Computed values

Formula  Symmetry  Case  Functional  Computed band gap Eg [eV]
Ge₃S₅Se  Cm  +3% biaxial strain in the (001) plane, other dimensions held  rVV10  0.20
Nb₃SeS₅  R3  -  HSE06+D3(BJ)  0.00
MgHfO3  R-3  on the lattice of CdHfO3  HSE06  5.98
ZnCd₂O₃  Cc  -  evGW0@r2SCAN  0.62